Computed values

1. InPd<sub>3</sub> (space group Fm-3m): PET-OMat-S (machine-learned potential) (remark: without LO-TO splitting) highest optical phonon frequency at Γ 172 cm^-1